First-principles data

compound & symmetry & system & theory & result \\
\hline
C$_{2}$VZr & R$\bar{3}$m & dilute Cu dopant & r2SCAN & heat of solution of Cu 1.29 eV; heat of solution of Cu at saturation 1.29 eV; change of volume by one atom of Cu 10.8 Å³; excess of the heat at saturation over that from the element 0.00 eV \\
C$_{4}$Zr$_{5}$ & C2/m & dilute Cu dopant & r2SCAN & heat of solution of Cu 2.07 eV; heat of solution of Cu at saturation 2.23 eV; change of volume by one atom of Cu 9.6 Å³; excess of the heat at saturation over that from the element 0.16 eV \\
B$_{4}$Co$_{4}$U & P4$_{2}$/nmc & dilute Cu dopant & r2SCAN & heat of solution of Cu 0.99 eV; heat of solution of Cu at saturation 0.99 eV; change of volume by one atom of Cu 1.4 Å³; excess of the heat at saturation over that from the element 0.00 eV \\
CSi$_{3}$Ta$_{3}$V$_{2}$ & P6$_{3}$/mcm & dilute Cu dopant & r2SCAN & heat of solution of Cu 0.43 eV; heat of solution of Cu at saturation 0.43 eV; change of volume by one atom of Cu 0.4 Å³; excess of the heat at saturation over that from the element 0.00 eV \\
C$_{3}$Ta$_{2}$W & P$\bar{3}$m1 & dilute Cu dopant & r2SCAN & heat of solution of Cu 1.34 eV; heat of solution of Cu at saturation 1.34 eV; change of volume by one atom of Cu -0.4 Å³; excess of the heat at saturation over that from the element 0.00 eV \\
MgTi4N5 & Immm & dilute Cu solute & r2SCAN & heat of solution of Cu 1.99 eV; heat of solution of Cu at saturation 1.99 eV; change of volume by one atom of Cu 0.9 Å³; excess of the heat at saturation over that from the element 0.00 eV \\
C$_{6}$HfMo$_{3}$Ti$_{2}$ & P6$_{3}$22 & dilute Cu dopant & r2SCAN & heat of solution of Cu 3.40 eV; heat of solution of Cu at saturation 3.40 eV; change of volume by one atom of Cu -4.4 Å³; excess of the heat at saturation over that from the element 0.00 eV \\
Mo3B & Cmcm & dilute Cu solute & r2SCAN & heat of solution of Cu 0.88 eV; heat of solution of Cu at saturation 0.88 eV; change of volume by one atom of Cu -3.8 Å³; excess of the heat at saturation over that from the element 0.00 eV \\
B$_{2}$N$_{8}$Nb$_{9}$ & P$\bar{6}$m2 & dilute Cu dopant & r2SCAN & heat of solution of Cu 1.25 eV; heat of solution of Cu at saturation 1.25 eV; change of volume by one atom of Cu -2.4 Å³; excess of the heat at saturation over that from the element 0.00 eV \\
HfMo$_{7}$ & C2/m & dilute Cu dopant & r2SCAN & heat of solution of Cu 1.38 eV; heat of solution of Cu at saturation 1.45 eV; change of volume by one atom of Cu -2.5 Å³ \\
Ta3VN4 & P-6m2 & dilute Cu solute & r2SCAN & heat of solution of Cu 2.33 eV; heat of solution of Cu at saturation 2.33 eV; change of volume by one atom of Cu -2.4 Å³ \\
CTaTi & I4$_{1}$md & dilute Cu dopant & r2SCAN & heat of solution of Cu 2.47 eV; heat of solution of Cu at saturation 2.65 eV; change of volume by one atom of Cu -3.9 Å³; excess of the heat at saturation over that from the element 0.18 eV \\
MoW$_{3}$ & Cmcm & dilute Cu dopant & r2SCAN & heat of solution of Cu 1.38 eV; heat of solution of Cu at saturation 1.38 eV; change of volume by one atom of Cu -3.1 Å³; excess of the heat at saturation over that from the element 0.00 eV \\
MoOsSi & Pnma & dilute Cu dopant & r2SCAN & heat of solution of Cu 0.35 eV; heat of solution of Cu at saturation 0.35 eV; change of volume by one atom of Cu -3.1 Å³; excess of the heat at saturation over that from the element 0.00 eV \\
C15 HfW$_{2}$ & Fd$\bar{3}$m & dilute Cu dopant & r2SCAN & heat of solution of Cu 1.26 eV; heat of solution of Cu at saturation 1.53 eV; change of volume by one atom of Cu -4.4 Å³; excess of the heat at saturation over that from the element 0.27 eV \\
N$_{3}$Ti$_{4}$ & C2/m & dilute Cu dopant & r2SCAN & heat of solution of Cu 2.78 eV; heat of solution of Cu at saturation 2.81 eV; change of volume by one atom of Cu 0.1 Å³; excess of the heat at saturation over that from the element 0.02 eV \\
ReOsB3 & Pnnm & dilute Cu solute & r2SCAN & heat of solution of Cu 2.32 eV; heat of solution of Cu at saturation 2.32 eV; change of volume by one atom of Cu -1.3 Å³; excess of the heat at saturation over that from the element 0.00 eV \\
Hf3NbC4 & Pm-3m & dilute Cu solute & r2SCAN & heat of solution of Cu 2.75 eV; heat of solution of Cu at saturation 2.75 eV; change of volume by one atom of Cu 9.1 Å³; excess of the heat at saturation over that from the element 0.00 eV \\
C$_{4}$Hf$_{2}$NbTa & I$\bar{4}$m2 & dilute Cu dopant & r2SCAN & heat of solution of Cu 3.18 eV; heat of solution of Cu at saturation 3.18 eV; change of volume by one atom of Cu 8.7 Å³; excess of the heat at saturation over that from the element 0.00 eV \\
Mo$_{5}$PtTa$_{6}$ & Immm & dilute Cu dopant & r2SCAN & heat of solution of Cu 0.60 eV; heat of solution of Cu at saturation 0.60 eV; change of volume by one atom of Cu -2.2 Å³; excess of the heat at saturation over that from the element 0.00 eV \\
C$_{3}$HfZr$_{2}$ & C2/m & dilute Cu dopant & r2SCAN & heat of solution of Cu 1.92 eV; heat of solution of Cu at saturation 1.95 eV; change of volume by one atom of Cu 10.1 Å³; excess of the heat at saturation over that from the element 0.03 eV \\
CCoY & P4$_{2}$/mmc & dilute Cu dopant & r2SCAN & heat of solution of Cu 0.23 eV; heat of solution of Cu at saturation 0.40 eV; change of volume by one atom of Cu 1.5 Å³; excess of the heat at saturation over that from the element 0.17 eV \\
VCr4 & I4/m & dilute Cu solute & r2SCAN & heat of solution of Cu 0.81 eV; heat of solution of Cu at saturation 0.81 eV; change of volume by one atom of Cu 1.3 Å³; excess of the heat at saturation over that from the element 0.00 eV \\
B$_{6}$V$_{5}$ & I4$_{1}$/amd & dilute Cu dopant & r2SCAN & heat of solution of Cu 1.96 eV; heat of solution of Cu at saturation 1.96 eV; change of volume by one atom of Cu 0.1 Å³; excess of the heat at saturation over that from the element 0.00 eV \\